Computed values

| Crystal | Space group | System | Functional | Remark | Result |
|---|---|---|---|---|---|
| ordered In₀.₇₅Ga₀.₂₅As₀.₅Sb₀.₅ | #25 | - | optB88-vdW | doubtful: it includes the strain energy of another functional's geometry | formation enthalpy -0.15 eV atom⁻¹ |
| Sc3IrRhPb | P4mm | - | DFT (LDA) | - | DOS within ~0.4 eV of E_F 0.594 states/eV per atom |
| Pd₃Si (palladium silicide) | #221 | - | PBEsol+DMFT | - | max. long-lived d moment (PM state) 0.022 μ_B; maximum short-time (τ = 0) d-shell moment 0.723 μ_B; mass enhancement m*/m 1.059 |
| Nb-Fe compound NbFe₂ | #227 | at the lattice parameters of LuFe₂ | DFT-PBEsol | - | DOS within ~0.2 eV of E_F 1.514 states/eV per atom; near-E_F spin polarization -11.28 %; max. atomic spin moment m_s 1.738 μ_B |